DFT results

Crystal, Symmetry, Method, net magnetic moment μ [Bohr magnetons per atom], observed
Co, Fm-3m, WC, 1.62, "saturation moment per atom 1.7 μB (fcc, bulk phase value)"